According to GGA-PBE, Mg3Cd3Se5S (No. 157) has an energy of formation of -0.95 eV per atom.